Calculated properties

A surface Si atom (bonded to 5 Ni and Si, and to N of the adsorbate; 1.6 Å below the adsorbate-free surface's top heavy atom) beside reacted NF3 (split into N (on Ni and Si) and 3 × F (on Si)) on bare (010) surface of NiSi (space group Pnma, b < a and b < c) (at a coverage of 0.89/nm²) was studied in r2SCAN+rVV10 (remark: the thin slab distorts; the surface is metastable, as it has a lower form; other products may be lower), where its smallest bond length d(Si–Ni) equals 2.27 Å, its distance from Si to its farthest bonded Ni neighbor equals 2.41 Å, its Si-Si bond distance equals 2.61 Å and its silicon–nitrogen bond distance to the adsorbate equals 1.79 Å.